DFT results

Compound	Symmetry	Theory	Result
La6GeP2Te3	C2/m	r2SCAN+rVV10	centre of gravity of the occupied Te 5p states with respect to the Fermi energy -3.48 eV
La4PtAsTe2	P2/m	r2SCAN+rVV10	centre of gravity of the occupied As 4s states with respect to the Fermi energy -10.38 eV; 4p-projected electron count per As site in the occupied bands 3.8; centre of gravity of the occupied As 4p states with respect to the Fermi energy -2.38 eV; 5s-projected electron count per Te site in the occupied bands 1.6; centre of gravity of the occupied Te 5s states with respect to the Fermi energy -11.70 eV; 5p-projected electron count per Te site in the occupied bands 4.4
Y3InC	Pm-3m	r²SCAN	centre of gravity of the occupied C 2p states with respect to the Fermi energy -1.93 eV
Ba2Ge2Bi	Cmmm	r2SCAN+rVV10	centre of gravity of the occupied Bi 6s states with respect to the Fermi energy -10.44 eV; 6p-projected electron count per Bi site in the occupied bands 4.1; centre of gravity of the occupied Bi 6p states with respect to the Fermi energy -1.81 eV